Computed values

At the DFT-HSE06 level, a slab cut parallel to the (11-20) plane of MgSnAs2 (about 9 Å thick (on the ordered crystal's own axes), with Bi for the outermost As) shows a computed bandgap of 0.8 eV.